Computed values

[HSE06+D3(BJ)] As2OSeS [P1], -1.6% biaxial strain in the (010) plane: volume per atom = 19.7 Å³/atom
[DFT-HSE06] tetragonal LaAu2B2C [I4/mmm]: theoretical energy gap = 0.00 eV
[DFT (LDA)] tetragonal VPdNi2Ge2 [P4mm]: theoretical energy gap = 0.00 eV
[DFT-HSE06] tetragonal TiNbMoZn [P4mm], -2% uniaxial strain along [001]: volume per atom = 15.9 Å³/atom